transition-state theory on r2SCAN+rVV10 gives the reaction O-Ga(NMe2)2* + H2O → O-Ga(NMe2)(OH)* + HNMe2 (co-reactant's ligand exchange; following O-H* + Ga(NMe2)3 → O-Ga(NMe2)2* + HNMe2; the grafted Ga is bonded to one O and one OH of the surface) on α-cristobalite SiO2(101) slab with 4.9 single Si–OH groups per square nanometer of surface (1.63 nm² cell) (remark: this method missed its lab check on barriers; a barrierless path may exist; the products lie above the transition state) a log10(k/s⁻¹) from the adsorbed state at 100 °C of 10.2, a log10(k/s⁻¹) from the adsorbed state at 200 °C of 10.7, a log10(k/s⁻¹) from the adsorbed state at 300 °C of 11.1 and a log10(k/s⁻¹) from the adsorbed state at 400 °C of 11.3.
transition-state theory on RPBE//r2SCAN+rVV10 predicts that the reaction O-H* + O-Mg(OH)* → (O)2Mg* + H2O (condensation; following O-H* + MgCp2 → O-Mg(C5H5)* + CpH and then O-Mg(C5H5)* + H2O → O-Mg(OH)* + CpH; the grafted Mg is bonded to two O and one OH of the surface) on hydroxylated m-HfO2(-111) with 2.3 terminal and 2.3 bridging OH per nm² (1.31 nm² cell) (remark: not checked against measurements; the products lie above the transition state) has a log₁₀(k/s⁻¹) for barrier crossing at 100 °C of 1.0, a log₁₀(k/s⁻¹) for barrier crossing at 200 °C of 3.6, a log₁₀(k/s⁻¹) for barrier crossing at 300 °C of 5.4 and a log₁₀(k/s⁻¹) for barrier crossing at 400 °C of 6.6.
transition-state theory on HSE06-D3(BJ)//r2SCAN+rVV10 predicts that the reaction AsH2C(CH3)3(g) → AsHC(CH3)3* + H* (dissociative adsorption) at neighbouring atoms of two dimers in one row (bare Si and bare Si) on 2×1 reconstruction of the clean Si(001) surface (2.36 nm² cell) (remark: r2SCAN+rVV10 missed its lab check on barriers; the path was followed in a higher electronic state) has a log10(k/s⁻¹) from the adsorbed state at 400 °C of 9.8 and a log10(k/s⁻¹) from the adsorbed state at 600 °C of 10.5.
transition-state theory on rev-vdW-DF2//r2SCAN+rVV10 predicts that the reaction In(CH3)3(g) → In(CH3)2* + CH3* (dissociative adsorption; In(CH3)2 goes to the Ge rest atom and CH3 to the Ge adatom) at an adatom and the nearest rest atom (bare Ge and bare Ge) on clean Ge(111)-2×2 with adatoms (1.66 nm² cell) (remark: r2SCAN+rVV10 missed its lab check on barriers) has a log10(k/s⁻¹) from the adsorbed state at 300 °C of 10.8, a log10(k/s⁻¹) from the adsorbed state at 400 °C of 11.1 and a log10(k/s⁻¹) from the adsorbed state at 500 °C of 11.3.
transition-state theory on r2SCAN+rVV10 predicts that the etch step (*N)3Si(NH2) + HF(g) + HF(g) → (*N)3SiF + HF(g) + NH3(g) (HF replacing NH2, with a second HF as the proton's relay) on amorphous Si3N4 slab bearing 4.3 NH2 and 4.3 NH per square nanometer of surface (at the Si that starts bonded to N at 1.72, N at 1.75, N at 1.77 and N at 1.77 Å, whose 1.72 Å bond breaks, 1.16 nm² cell) (remark: this method missed its lab check on barriers; a higher saddle may lie on the way; a proton is already shared or passed in the adsorbed state; its edge-sharing tetrahedra may be unusually reactive; one patch of a glass that a learned potential made; one site of one small amorphous model; the saddle covers only a later part of the step; the surface is metastable, as it has a lower form) has a log10(k/s⁻¹) for barrier crossing from the adsorbed state at 25 °C of -6.3, a log10(k/s⁻¹) for barrier crossing from the adsorbed state at 250 °C of 2.2 and a log10(k/s⁻¹) for barrier crossing from the adsorbed state at 600 °C of 6.8.
transition-state theory on HSE06-D3(BJ)//r2SCAN+rVV10 gives the reaction Mg(C5H5)2(g) + H* → MgC5H5* + C5H6(g) (exchange with a surface group; the molecule's C atom bonds to the surface group's H atom, and the rest of the molecule stays on the surface) at a surface N atom on H-covered InN(000-1) (H on three top atoms in four, 1.30 nm² cell) (remark: not checked against measurements; a lower path may exist; the saddle may be that of another motion) a log10(k/s⁻¹) from the adsorbed state at 400 °C of 1.7, a log10(k/s⁻¹) from the adsorbed state at 550 °C of 3.8 and a log10(k/s⁻¹) from the adsorbed state at 700 °C of 5.2.